Computed values

[r2SCAN] rock-salt ScN in Fm-3m, Zr substituting for Sc, 1 in 16: density of states within about 0.4 eV of the Fermi level = 0.074 states/eV per atom
[LDA] TlMnAlF6 in P312, Cl substituting for F, 1 in 18 (remark: doubtful: it includes the strain energy of another functional's geometry): substitution energy = 2.2 eV
[r2SCAN+D3(BJ)-ATM] (110) Mg4Ag5Sn surface in P4/mmm, #123, slab thickness = 7.2 Å: surface energy = 0.9 J/m2
[HSE06] (010) LaPtGeSi surface in P21/m, #11, slab thickness = 13.0 Å (remark: doubtful: it includes the strain energy of another functional's geometry): surface energy = 1.2 J/m2
[r2SCAN] wolframite-type ScTaO4 in P2/c, Hf substituting for Sc, 1 in 4: net spin moment of the cell = 0.956 μB, largest spin moment on one atom = 0.108 μB
[r2SCAN] MgGeP2 in I-42d, Be substituting for Mg, 1 in 10: lattice constant a = 5.687 Å, lattice constant c = 10.68 Å, mean distance from the doped site to its 4 nearest neighbours = 2.271 Å, change in volume per atom = -2.103 %
[r2SCAN] Ca3VN3 in Cmcm, Pb substituting for V, 1 in 4 (remark: doubtful): theoretical widest gap near the Fermi level = 0.452 eV
[HSE06] TiNi4Cu3 in Fmmm, #69, Ta_{Ti}, substituted fraction x = 1/4: substitution energy = 0.4 eV